Simulation summary

| crystal | symmetry | case | theory | remark | result |
|---|---|---|---|---|---|
| Ti3AlC2 | P63/mmc | Zr substituting for Ti (3-fold site), 1 in 24 | r2SCAN | - | D(E) averaged from about 0.4 eV below to about 0.4 eV above E$_F$ 0.297 states/eV per atom |
| fcc metallic silver | - | - | rev-vdW-DF2 | doubtful | D(E) averaged from about 0.4 eV below to about 0.4 eV above E$_F$ 0.314 states/eV per atom |
| TaPt$_3$SSe$_7$ | P3m1, #156 | - | r²SCAN+rVV10 | - | D(E) averaged from about 0.4 eV below to about 0.4 eV above E$_F$ 0.288 states/eV per atom |
| LiLaInGa5 | P4/mmm | - | r2SCAN | - | D(E) averaged from about 0.4 eV below to about 0.4 eV above E$_F$ 0.401 states/eV per atom; excess enthalpy over a mechanical mixture of P4/mmm LiLaIn$_6$ and P4/mmm LiLaGa$_6$ 18.84 meV per atom |